Calculated properties

According to DFT (r2SCAN), the 12 O atoms (those within 4 Å of the defect) at interstitial H (charge -1; as H on metal; nearest metals Zn at 1.7 Å, Ga at 1.8 Å, Zn at 2.7 Å, Ga at 2.9 Å and Zn at 3.0 Å) in InGaZnO4 (amorphous) (remark: not checked against measurements; a learned potential made the glass; usually not the lowest form at this charge; without the cell's charged background, about 0.2 eV higher per unit of positive charge) has a mean initial-state O 1s binding-energy shift (relative to the same atoms without the defect) of -0.19 eV. At the r2SCAN+rVV10 level, the reaction O-HfBr3* + H2O → O-HfBr2(OH)* + HBr (co-reactant's ligand exchange; following O-H* + HfBr4 → O-HfBr3* + HBr; the grafted Hf is bonded to one O and one OH of the surface) on α-cristobalite SiO2(101) with 4.9 single Si-OH groups per nm² (1.63 nm² supercell) shows a zero-point correction to the activation barrier (from the adsorbed state) of -0.16 eV, a zero-point correction to the transition-state energy (relative to the separated reactants) of -0.06 eV, a zero-point correction to the adsorption energy before reaction of 0.10 eV and a zero-point correction to the reaction energy (from the separated reactants to the separated products) of -0.08 eV.